Simulation summary

| Crystal | System | Method | Remark | d_min(Si–Ni) [angstrom] | Largest bonded Si–Ni distance [angstrom] | r(Si-Si) [angstrom] | Silicon–nitrogen bond distance to the adsorbate [angstrom] |
|---|---|---|---|---|---|---|---|
| bare NiSi(010), in the setting Pnma, whose b is the shortest axis | surface Si atom (bonded to 4 Ni and Si, and to N of the adsorbate; 0.1 Å above the adsorbate-free surface's top heavy atom; one of 2 alike) beside reacted Ta(NMe2)5 (split into C8H24N4Ta (on Ni and Si) and C2H6N (on Ni and Si)), coverage 0.44 per nm² | r2SCAN+rVV10 | the thin slab distorts; the surface is metastable, as it has a lower form; other products may be lower | 2.25 | 2.46 | 2.58 | 1.83 |